DFT results

We ran PBEsol on Ni5Mo (Cmmm) and found that its elastic Debye temperature is 495.4 K. We ran HSE06 on ZnPr2BaO5 (I4/mcm) and found that its largest spin moment on one atom is 1.879 μB. We ran HISS on a (100)-oriented surface of AlZn2AgSe4 (I-42m) (11.5 Å film) and found that its ionization energy is 6.71 eV. When V_As⁰ (5-fold site) in Hf2GeAs3 (P-4m2) (24-atom cell) is calculated with r2SCAN, the mean outward shift of the defect site's first shell of neighbours is 0.086 Å and the largest shift of a host atom is 0.111 Å. When V_Se⁰ (site 3 of 4) in ordered W0.25Mo0.75Se2 (Imm2) (24-atom cell, from the pure elements) is calculated with r2SCAN+rVV10, the formation energy is 3.24 eV. When V_Ti⁰ in Ti2HfN4 (Cmcm) (42-atom cell, from the pure elements) is calculated with PBEsol, the formation energy is 9.48 eV. When a (100)-oriented surface of AlIr2ZrCa (I-4m2) (4.2 Å film) is calculated with LDA, the work function is 2.93 eV. When Te_Se⁰ in Cd3PbSeTe3 (Pmm2) (32-atom cell, from the pure elements) is calculated with r2SCAN, the formation energy is 0.42 eV.